Relaxed structures from a DFT study of the aqueous equilibrium [Rh(H2O)6]³⁺ + C3H3N2⁻ ⇌ [Rh(C3H4N2)(OH)(H2O)4]²⁺ + H2O; ligand, in any protonation state: pyrazole

They can include metastable forms and fragments. Learned potentials proposed many of the starting structures.

A dissolved species (3 C, 13 H, 2 N, 5 O and 1 Rh atoms, charge +2, singlet), relaxed in B3LYP-D4 in a continuum of water:
24
pbc="F F F"
Rh 0.49 -0.014 0.789
C -1.183 -0.686 -2.894
C -1.84 0.523 -2.677
C -1.408 0.959 -1.414
N -0.547 0.063 -0.912
N -0.419 -0.923 -1.812
H -1.204 -1.384 -3.727
H -2.539 1.022 -3.342
H -1.667 1.854 -0.853
O -1.077 -0.989 1.687
O 1.559 -0.159 2.588
O 2.066 0.988 -0.059
O 1.291 -1.692 0.128
O -0.297 1.858 1.431
H -0.896 -1.202 2.621
H 2.654 0.371 -0.534
H 1.122 -2.386 0.785
H -1.248 1.824 1.636
H 2.144 0.603 2.749
H 0.215 -1.694 -1.572
H -1.288 -1.84 1.259
H 1.799 1.659 -0.714
H 2.141 -0.94 2.597
H 0.13 2.186 2.241

A dissolved species (3 C, 13 H, 2 N, 5 O and 1 Rh atoms, charge +2, singlet), relaxed in B3LYP-D4 in a continuum of water:
24
pbc="F F F"
Rh 0.137 -0.842 -0.377
C -0.73 3.076 0.467
C -0.188 2.796 1.718
C 0.186 1.443 1.666
N -0.118 0.952 0.457
N -0.668 1.945 -0.257
H -1.15 3.987 0.045
H -0.077 3.478 2.557
H 0.649 0.812 2.421
O 2.01 -0.328 -1.038
O 1.022 -1.599 1.407
O -1.711 -1.425 0.296
O 0.347 -2.725 -1.276
O -0.592 -0.083 -2.047
H 0.366 -1.787 2.101
H -1.368 -0.608 -2.303
H 2.468 0.31 -0.46
H 0.052 -2.707 -2.205
H -2.416 -0.78 0.104
H -0.949 1.726 -1.22
H 1.498 -2.437 1.268
H 1.271 -3.033 -1.303
H 1.967 0.092 -1.917
H -2.005 -2.264 -0.105

A dissolved species (3 C, 13 H, 2 N, 5 O and 1 Rh atoms, charge +2, singlet), relaxed in B3LYP-D4 in a continuum of water:
24
pbc="F F F"
Rh 0.451 -0.058 0.752
C -1.167 -0.522 -2.989
C -2.023 0.507 -2.608
C -1.639 0.845 -1.3
N -0.616 0.065 -0.929
N -0.339 -0.756 -1.954
H -1.086 -1.098 -3.908
H -2.82 0.954 -3.196
H -2.038 1.595 -0.621
O -0.91 -1.408 1.491
O 1.634 -0.185 2.476
O 1.761 1.332 0.001
O 1.426 -1.567 -0.066
O -0.686 1.498 1.659
H -0.859 -1.491 2.461
H 2.532 1.46 0.584
H 2.363 -1.322 -0.124
H -0.575 1.534 2.625
H 2.078 -1.049 2.55
H 0.426 -1.427 -1.822
H -0.738 -2.304 1.144
H 2.126 1.082 -0.868
H 1.137 -0.07 3.306
H -0.438 2.383 1.338

A dissolved species (3 C, 13 H, 2 N, 5 O and 1 Rh atoms, charge +2, singlet), relaxed in B3LYP-D4 in a continuum of water:
24
pbc="F F F"
Rh 0.019 -0.808 -0.328
C -0.659 3.141 0.555
C -0.232 2.796 1.835
C 0.053 1.421 1.772
N -0.19 0.98 0.532
N -0.616 2.025 -0.194
H -0.985 4.087 0.13
H -0.139 3.448 2.698
H 0.414 0.743 2.541
O 1.874 -0.218 -0.978
O 0.879 -1.625 1.44
O -1.837 -1.344 0.372
O 0.189 -2.688 -1.24
O -0.861 -0.04 -1.918
H 1.01 -2.588 1.385
H -0.384 -0.347 -2.706
H 1.811 0.419 -1.714
H -0.289 -2.723 -2.089
H -2.529 -1.055 -0.253
H -0.863 1.849 -1.174
H 1.755 -1.255 1.649
H 1.103 -2.954 -1.445
H 2.418 -0.954 -1.314
H -1.94 -2.31 0.447

A dissolved species with 12 outer waters (3 C, 37 H, 2 N, 17 O and 1 Rh atoms, charge +2, singlet), relaxed in B3LYP-D4 in a continuum of water:
60
pbc="F F F"
Rh -0.3 -0.156 0.457
C -0.779 3.555 2.277
C 0.414 3.199 2.898
C 0.724 1.93 2.388
N -0.224 1.551 1.519
N -1.129 2.543 1.461
H -1.401 4.444 2.354
H 0.982 3.776 3.623
H 1.569 1.281 2.597
O 1.511 0.3 -0.391
O 0.705 -1.089 2.041
O -2.06 -0.679 1.4
O -0.337 -1.947 -0.625
O -1.246 0.796 -1.044
H 0.206 -0.891 2.878
H -1.43 0.162 -1.756
H 1.753 1.272 -0.284
H -0.521 -1.792 -1.598
H -2.928 -0.277 1.079
H -1.947 2.506 0.827
H 0.701 -2.091 1.988
H 0.529 -2.451 -0.588
H 1.489 0.179 -1.392
H -2.181 -1.666 1.347
O 1.426 0.266 -3.028
H 1.092 1.189 -3.079
H 2.303 0.246 -3.485
O -1.025 -0.452 4.023
H -1.281 -1.176 4.615
H -1.678 -0.474 3.294
O 1.91 -3.357 -0.426
H 2.641 -2.718 -0.214
H 2.209 -3.887 -1.18
O 0.162 2.634 -2.334
H -0.43 3.268 -2.764
H -0.42 1.989 -1.832
O 2.099 2.872 -0.468
H 1.392 3.015 -1.145
H 1.834 3.4 0.301
O -3.223 2.347 -0.429
H -2.518 1.743 -0.821
H -3.401 3.043 -1.078
O 3.63 -1.388 0.24
H 2.928 -0.708 0.123
H 3.809 -1.403 1.192
O 0.641 -3.749 1.996
H -0.306 -3.856 1.773
H 1.11 -3.864 1.141
O -4.421 0.282 0.766
H -4.889 -0.294 0.142
H -4.198 1.099 0.254
O -0.784 -1.273 -3.129
H 0.061 -0.786 -3.298
H -0.871 -1.937 -3.829
O -2.004 -3.334 1.037
H -2.767 -3.873 0.781
H -1.539 -3.093 0.206
O 3.873 0.218 -4.238
H 4.58 -0.011 -3.614
H 3.957 -0.434 -4.952
